Calculated properties

TaSi3C2Ge2 [Cmm2]
functional: PET-MAD-S 1.6 (machine-learned potential)
ΔEf: 0.27 eV per atom

Sc2ZnPb [P4/mmm, tetragonal]
functional: DFT (PBEsol)
ΔEf: -0.37 eV per atom

Li4AgInSn2 [R-3m, rhombohedral]
functional: DFT (PBE)
remark: doubtful: it includes the strain energy of another functional's geometry
ΔEf: -0.31 eV per atom

Cd2Bi2Te5 [P-3m1, trigonal]
functional: DFT (LDA)
remark: doubtful: it includes the strain energy of another functional's geometry
ΔEf: -0.13 eV per atom

Co4AlGe [P-6m2, hexagonal]
functional: SevenNet-l3i5 (machine-learned potential)
ΔEf: -0.23 eV per atom

CuCd2GaSe4 [I-42m, tetragonal]
functional: PBEsol+D3(BJ)
ΔEf: -0.42 eV per atom

GeSiO3 [Amm2, orthorhombic]
functional: MACE-MPA-0 (machine-learned potential)
ΔEf: -2.03 eV per atom

TiWRuCo [P4mm, tetragonal]
functional: DFT (PBE)
ΔEf: -0.18 eV per atom

w-indium nitride
functional: DFT (r2SCAN)
ΔEf: -0.10 eV per atom
expt.: formation enthalpy -4.1 kcal/mol (298.15 K)

La2Ag17 [R-3m, rhombohedral]
functional: r²SCAN+SOC
remark: doubtful: it includes the strain energy of another functional's geometry
ΔEf: -0.10 eV per atom

BaCuOF [P4/nmm, tetragonal]
functional: DFT (PBE)
ΔEf: -1.93 eV per atom

Ga3PAs2 [Imm2, orthorhombic]
functional: SevenNet-l3i5 (machine-learned potential)
ΔEf: -0.38 eV per atom